Calculations on tetragonal Hf2SnSiO8 (I-4m2, #119) (biaxial ε_∥ = -2%, (100) plane) with PBE (remark: doubtful) yield a hole mass (harmonic mean over directions) of 4.059 m_e and an energy relative to the unstrained cell of 13.96 meV/atom. Calculations on tetragonal ScNbO4 (P-4m2, #115) (same cell size and shape as YNbO4) with mBJ (remark: doubtful) yield a hole mass (harmonic mean over directions) of 2.117 m_e. With revPBE, we obtain for tetragonal TaO2H (P4/mmm, #123) (same cell size and shape as TaO2F) (remark: doubtful) a hole mass (harmonic mean over directions) of 1.840 m_e. Calculations on La2Ti2O7 (Cmc21) (+2.4% shear strain between [010] and [100]) with LDA (remark: doubtful) yield a hole mass (harmonic mean over directions) of 3.386 m_e. With LAK, we obtain for hexagonal WMo3Se8 (P-6m2, #187) a hole mass (harmonic mean over directions) of 0.991 m_e. Calculations on tetragonal Pb2ZrTiO6 (P4mm, #99) ((100) biaxial strain, ε_∥ = -3%, ε_⊥ = 0) with GLLB-SC yield a hole mass (harmonic mean over directions) of 0.565 m_e. With PBEsol, we obtain for orthorhombic Sr2HfTiO6 (Amm2, #38) (remark: doubtful) a hole mass (harmonic mean over directions) of 1.341 m_e. With LDA, we obtain for orthorhombic MgCdZn2O4 (Amm2, #38) a hole mass (harmonic mean over directions) of 0.473 m_e. With PBE, we obtain for monoclinic Ta2NbVO10 (Pm, #6) ((001) biaxial strain, ε_∥ = -2.4%, ε_⊥ = 0) a hole mass (harmonic mean over directions) of 2.564 m_e, an energy relative to the unstrained cell of 19.37 meV/atom and a mean in-plane stress, positive in tension of -9.768 GPa. Calculations on KTlCl2 (P-3m1) with PBEsol (remark: doubtful) yield a hole mass (harmonic mean over directions) of 1.196 m_e. Calculations on orthorhombic Nb2O5 (Pmmn, #59) (biaxial ε_∥ = +1.5%, (010) plane) with LDA yield a hole mass (harmonic mean over directions) of 2.114 m_e, an energy relative to the unstrained cell of 4.913 meV/atom and a mean in-plane stress, positive in tension of 4.005 GPa. Calculations on CsCl-type CsAu (Pm-3m, #221) (+2.4% [001] uniaxial strain) with r2SCAN+D3(BJ) yield a hole mass (harmonic mean over directions) of 0.192 m_e, an energy relative to the unstrained cell of 1.056 meV/atom and a uniaxial stress, positive in tension of 0.381 GPa.